Calculated properties

formation of W(HCOO)(OH)Cl2 from WO2Cl2 and HCHO via gas-phase addition | ωB97X-D3(BJ) | Hirshfeld charge on W in the product: 0.58 e | Hirshfeld charge on C in the product: 0.21 e